* F-43m ZnTe(100)/I-42d ZnSnSb2(100), lattice match 3: HSE06 (remark: not checked against measurements) valence band discontinuity ΔEv (positive if higher in ZnTe) -0.52 eV, conduction band discontinuity ΔEc (positive if higher in ZnTe) 1.16 eV
* P63/mmc WSe2(0001)/I41/a BaAu2O4(110): r2SCAN+rVV10 with HSE06 band edges valence band discontinuity ΔEv (positive if higher in WSe2) 0.41 eV, conduction band discontinuity ΔEc (positive if higher in WSe2) -1.18 eV
* I4/mmm Sr2TiO4(001)/Cmcm Sr2Ta2O7(010): r2SCAN+rVV10 with HSE06 band edges valence band discontinuity ΔEv (positive if higher in Sr2TiO4) 1.57 eV, conduction band discontinuity ΔEc (positive if higher in Sr2TiO4) 0.74 eV
* Pnma YScO3(001)/F-43m InSb(110): r2SCAN+rVV10 with HSE06 band edges valence band discontinuity ΔEv (positive if higher in YScO3) -2.92 eV, conduction band discontinuity ΔEc (positive if higher in YScO3) 3.30 eV
* I4mm Pb2ZrTiO6(110) [perovskite (100)]/I-42d AgAlS2(101): r2SCAN+rVV10 with HSE06 band edges valence band discontinuity ΔEv (positive if higher in Pb2ZrTiO6) -1.16 eV
* P-4m2 AlGaAs2(001) [zincblende (100)]/I41/amd In2S3(001): r2SCAN+rVV10 with HSE06 band edges valence band discontinuity ΔEv (positive if higher in AlGaAs2) 1.88 eV, conduction band discontinuity ΔEc (positive if higher in AlGaAs2) 1.70 eV
* Pmc21 AlInN2(010) [wurtzite (10-10)]/Cmcm Ta3N5(110): r2SCAN+rVV10 with HSE06 band edges valence band discontinuity ΔEv (positive if higher in AlInN2) -0.79 eV, conduction band discontinuity ΔEc (positive if higher in AlInN2) -0.51 eV
* I41/a BaMoO4(001)/I4/mmm Sr3Ti2O7(001): r2SCAN+rVV10 with HSE06 band edges valence band discontinuity ΔEv (positive if higher in BaMoO4) -1.96 eV, conduction band discontinuity ΔEc (positive if higher in BaMoO4) 0.11 eV